Computed values

compound	case	functional	remark	result
gas-phase protolysis TaH3Cp2 + CH3C(O)OH → TaH2(CH3C(O)O)Cp2 + H2	-	ωB97M-V//ωB97X-D3(BJ)	this method missed its lab check on activation energies; part of the path wasn't followed, so the barrier may be higher	enthalpy of the singlet transition state relative to the separated reactants at 298 K 85.0 kJ mol⁻¹
gas-phase reaction TiBr₄ + CH₃CH₂OH → Ti(CH₃CH₂O)Br₃ + HBr	-	PW6B95-D3(BJ)//ωB97X-D3(BJ)	the same calculation in ωB97M-V missed its lab check on activation energies	enthalpy of the singlet transition state relative to the separated reactants at 298 K 16.8 kJ mol⁻¹
gas-phase abstraction reaction between Ir(Me-amd)(CO)₂ and CH₃ producing Ir(CH₃NC(CH₃)NCH₂)(CO)₂ plus CH₄	Me-amd: N,N'-dimethylacetamidinate	PBE0-D3(BJ)//ωB97X-D3(BJ)	the same calculation in ωB97M-V missed its lab check on activation energies	activation enthalpy ΔH‡ at 298 K for the doublet pathway from isolated reactants 14.6 kJ mol⁻¹
O-transfer channel of the gas-phase IrCl₃ + N₂O reaction leading to IrOCl₃ + N₂	-	PW6B95-D3(BJ)//ωB97X-D3(BJ)	the same calculation in ωB97M-V missed its lab check on activation energies; strong spin-orbit coupling is left out; a far lower saddle may exist	activation enthalpy at 298 K relative to the separated reactants on the triplet surface 52.0 kJ mol⁻¹
gas-phase reaction Al(CH₃)ClF + HF → AlClF₂ + CH₄	-	ωB97M-V//ωB97X-D3(BJ)	this method missed its lab check on activation energies	enthalpy of the singlet transition state relative to the separated reactants at 298 K -21.5 kJ mol⁻¹
gas-phase reaction SiH₂(N(CH₃)₂)(NH₂) + NH₃ = SiH(N(CH₃)₂)(NH₂)₂ + H₂	-	PBE0-D3(BJ)//ωB97X-D3(BJ)	the same calculation in ωB97M-V missed its lab check on activation energies	enthalpy of the singlet transition state relative to the separated reactants at 298 K 116.6 kJ mol⁻¹
ligand-exchange pathway from MoO₂Br₂ + Ga(CH₃)₃ to MoO₂(CH₃)Br + Ga(CH₃)₂Br in the gas phase	-	PW6B95-D3(BJ)//ωB97X-D3(BJ)	not checked against measurements	enthalpy of the singlet transition state relative to the separated reactants at 298 K -4.7 kJ mol⁻¹
the gas-phase addition MoO2Cl2 + SiH3N(CH3)2 → MoO(N(CH3)2)(SiH3O)Cl2	-	PBE0-D3(BJ)//ωB97X-D3(BJ)	not checked against measurements	enthalpy of the singlet transition state relative to the separated reactants at 298 K 6.1 kJ mol⁻¹
insertion reaction SiH(CH₃)₃ + SiCl₂ → CH₃Si(CH₃)₂SiHCl₂ in the gas phase	-	PBE0-D3(BJ)//ωB97X-D3(BJ)	the same calculation in ωB97M-V missed its lab check on activation energies	enthalpy of the singlet transition state relative to the separated reactants at 298 K 25.6 kJ mol⁻¹
gas-phase protolysis MoH2(EtCp)2 + HCOOH → MoH(EtCp)2(HCOO) + H2	-	PW6B95-D3(BJ)//ωB97X-D3(BJ)	the same calculation in ωB97M-V missed its lab check on activation energies	enthalpy of the singlet transition state relative to the separated reactants at 298 K 122.1 kJ mol⁻¹
gas-phase reaction MoH₂(O)Cl₂ + H₂ → MoH₃(O)Cl + HCl	-	PW6B95-D3(BJ)//ωB97X-D3(BJ) (ωB97X-V for some structures)	the same calculation in ωB97M-V missed its lab check on activation energies	enthalpy of the singlet transition state relative to the separated reactants at 298 K 127.8 kJ mol⁻¹
gas-phase addition Mo((CH3)3CN)2(N(CH3)2)2 + HCl → Mo((CH3)3CNH)((CH3)3CN)(N(CH3)2)2Cl	-	PBE0-D3(BJ)//ωB97X-D3(BJ)	not checked against measurements	enthalpy of the singlet transition state relative to the separated reactants at 298 K -46.5 kJ mol⁻¹
gas-phase silylation Cu(iPr-amd) + Si2Cl6 → Cu(SiCl3) + SiCl3N(C(CH3)(NCH(CH3)2))(CH(CH3)2)	iPr-amd: N,N'-diisopropylacetamidinate	PBE0-D3(BJ)//ωB97X-D3(BJ)	not checked against measurements; the saddle lies below the separated products	enthalpy of the singlet transition state relative to the separated reactants at 298 K -125.7 kJ mol⁻¹
reaction of MoBr₄ with SiHCl₃ to form Mo(SiCl₃)Br₃ and HBr in the gas phase	-	ωB97M-V//ωB97X-D3(BJ) (ωB97X-V for some structures)	not checked against measurements	activation enthalpy at 298 K relative to the separated reactants on the triplet surface 149.1 kJ mol⁻¹
bimolecular gas-phase abstraction step O + Pt(CH₃)₂(CO)₂ → Pt(CH₂)(CH₃)(CO)₂ + OH	-	ωB97M-V//ωB97X-D3(BJ)	this method missed its lab check on activation energies	activation enthalpy at 298 K relative to the separated reactants on the triplet surface 5.0 kJ mol⁻¹
gas-phase oxidative addition WCp2 + Cl2 → WCp2Cl2	-	r2SCAN-D4//ωB97X-D3(BJ)	the same calculation in ωB97M-V missed its lab check on activation energies; strong spin-orbit coupling is left out	activation enthalpy at 298 K relative to the separated reactants on the triplet surface -14.6 kJ mol⁻¹